First-principles data

- MoTe2, sheet: DFT-PBEsol valence band maximum below the vacuum level 4.94 eV